First-principles data

Ta-doped 2H-WSe2 (P63/mmc) with 3.12% of W sites substituted (5.0×10²⁰ cm⁻³), non-SOC calculation, bulk layered phase, ordered array of charge-neutral dopants, undoped lattice constants from r2SCAN+rVV10; TASK on r²SCAN+rVV10 geometries (remark: not checked against measurements; the sampled k-points may miss some valleys); hole Fermi energy (Ev − EF) with the acceptors replaced by host atoms and their holes compensated by jellium: 0.265 eV
c-Ge (Fd-3m) containing 1.4×10²¹ In atoms per cm³ on lattice sites (3.12 at.%), neutral dopants in a periodic supercell, undoped r2SCAN lattice parameters, without SOC, CBM taken at L; r2SCAN (remark: not checked against measurements); valence band maximum minus Fermi energy for the pristine crystal with an equal number of holes in the rigid-band picture: 0.495 eV; Fermi-level DOS of the undoped crystal in the rigid-band approximation (RBA) at the same hole density p: 4.8e+21 per eV per cm³
arsenic-doped 2H-MoS2 (P63/mmc) at a doping concentration of 2.3×10²¹ cm⁻³ (6.25% of S sites), non-SOC calculation, bulk layered phase, ordered array of charge-neutral dopants, undoped lattice constants from r2SCAN+rVV10; TASK on r²SCAN+rVV10 geometries (remark: not checked against measurements); hole Fermi energy (Ev − EF) with the acceptors replaced by host atoms and their holes compensated by jellium: 0.735 eV
In-substituted Si3Ge (P-4m2, 12.5% of the Ge sublattice, dopant concentration 1.5×10²¹ cm⁻³), ordered alloy, neutral dopants in a periodic supercell, undoped r2SCAN lattice parameters, without SOC; r2SCAN (remark: not checked against measurements); valence band maximum minus Fermi energy for the pristine crystal with an equal number of holes in the rigid-band picture: 0.430 eV; Fermi-level DOS of the undoped crystal in the rigid-band approximation (RBA) at the same hole density p: 5.9e+21 per eV per cm³